DFT results

aqueous [MnF(H2O)5]²⁺, octahedral, quintet by B3LYP-D4/C-PCM with 12 explicit outer waters => average bond distance r(Mn–F) 1.803 angstrom, mean Mn–O(H2O) bond length 2.081 angstrom, hydrogen-bond number NHB (donor: solute, acceptor: outer waters) 10, count of accepted hydrogen bonds from outer-sphere water 1